| Crystal | Method | Remark | Result |
|---|---|---|---|
| SiHF3* → SiF3* + H* on Mo(111) | harmonic transition-state theory on rev-vdW-DF2 | this method missed its lab check on barriers; it probably has a faster way to split; no saddle was found on the path | decadic logarithm of the forward rate coefficient in s⁻¹ at 200 °C 12.4; decadic logarithm of the forward rate coefficient in s⁻¹ at 300 °C 12.6; decadic logarithm of the forward rate coefficient in s⁻¹ at 400 °C 12.8; 300 °C reverse rate constant per site at unit coverages, log10(k/s⁻¹) -3.2; log10 of the reactive sticking probability at 300 °C -0.4 |
| CH2CH(a) → CH2(a) + CH(a) on the rhodium (111) surface | harmonic transition-state theory on rev-vdW-DF2 | this method missed its lab check on barriers | decadic logarithm of the forward rate coefficient in s⁻¹ at 200 °C 4.1; decadic logarithm of the forward rate coefficient in s⁻¹ at 300 °C 5.7; decadic logarithm of the forward rate coefficient in s⁻¹ at 400 °C 6.8; 300 °C reverse rate constant per site at unit coverages, log10(k/s⁻¹) 2.4 |
| Ru(CH2CHCH2)2(a) → Ru(CH2CHCH2)(a) + CH2CHCH2(a) on the ruthenium (0001) surface | harmonic transition-state theory on optB88-vdW//rev-vdW-DF2 | the same calculation in rev-vdW-DF2 missed its lab check on barriers; the barrier may be far too high, as the path may not begin at the reactant's lowest pose | decadic logarithm of the forward rate coefficient in s⁻¹ at 200 °C 7.3; decadic logarithm of the forward rate coefficient in s⁻¹ at 300 °C 8.3; decadic logarithm of the forward rate coefficient in s⁻¹ at 400 °C 9.1; 300 °C reverse rate constant per site at unit coverages, log10(k/s⁻¹) 6.0 |
| CCH2CH2CHCCH2CHC* + O* -> CCH2CH2CCCH2CHC* + OH* on Ir (211) | harmonic transition-state theory on rev-vdW-DF2 | this method missed its lab check on barriers | log10 of the forward rate constant in site⁻¹ s⁻¹ at 200 °C and unit coverages -0.1; log10 of the forward rate constant in site⁻¹ s⁻¹ at 300 °C and unit coverages 2.2; log10 of the forward rate constant in site⁻¹ s⁻¹ at 400 °C and unit coverages 3.9; 300 °C reverse rate constant per site at unit coverages, log10(k/s⁻¹) -1.4 |